Calculated properties

| Compound | Symmetry | Theory | Result |
|---|---|---|---|
| YTaN2 | P63/mmc | r²SCAN | CIE L* 74; a* coordinate in CIELAB color space 2; CIE 1976 b* coordinate -5; C*_ab 6 |
| Co(NH3)2Cl2 | C2/m | r²SCAN+U+rVV10 shifted to the HSE06 gap | n_c(589 nm) 1.69; refractive index at 589 nm normal to the bc plane 1.75; n_b(589 nm) 1.76 |